Simulation summary

| Compound | Symmetry | System | Theory | Remark | Result |
|---|---|---|---|---|---|
| HfMoAs4 | Cm, monoclinic | - | DFT (PBEsol) | - | frequency of the lowest Γ-point optical mode (negative values denote imaginary frequencies) 115.1 cm-1 |
| ordered Ta0.5Nb0.5N(100) surface | Imm2, orthorhombic | slab thickness = 4.4 Å | DFT (PBE) | doubtful: it includes the strain energy of another functional's geometry | E_surf 3.00 J/m² |
| Co2GeSi | P21 | - | MACE-MPA-0 (machine-learned potential) | - | mean atomic volume 11.5 A^3/atom |
| ordered Ga0.8Al0.2Sb | Imm2, orthorhombic | - | r2SCAN meta-GGA | - | mean atomic volume 29.0 A^3/atom |
| FeNi3B2 | Fmm2, orthorhombic | - | DFT (PBEsol) | not the ground state | mean atomic volume 8.5 A^3/atom |
| HgZn4As3 | P4/mmm, tetragonal | neutral As-on-Hg antisite defect (As_Hg), 32 atoms per supercell | WC | - | density of states N(E) averaged over approximately EF ± 0.4 eV 0.231 states/eV per atom |
| Ge2Sb2Se2Te3 | Cm, monoclinic | - | DFT (PBEsol) | - | mean bond length at the Ge site for 6-fold coordination 2.917 Å |
| ordered Hf0.5Zr0.5S1.25Se0.75 | Cm, monoclinic | 2D sheet, thickness 1 layer | PBE+D3(BJ) | - | computed VBM–CBM gap 0.62 eV |